DFT results

Task: estimate the PET-OMat-S (machine-learned potential) result for trigonal Ti8Al4CN3 [P-3m1, no. 164].
Answer: formation energy from the elements -1.08 eV/atom